{"formula": "orthorhombic CrK2SiO5", "sg": "Pmmn, orthorhombic", "xc": "PBE+U", "magnetic moment per atom [μ_B/atom]": 0.22}